First-principles data

When Li in place of Al at the 180° domain wall on (10-10) in wurtzite AlN (the zigzag inversion boundary IDB*, charge -2, one defect per 185 Å² of wall) is calculated with r²SCAN+rVV10, the shortest Li bond length at the most stable site at the domain wall is 1.98 Å, the q_Bader(Li) at the most stable domain-wall site is 0.87 e, the distance from Li to its nearest bonded neighbour in the preferred domain is 2.02 Å and the AIM charge of Li (Bader partitioning) in the domain of lowest energy is 0.87 e.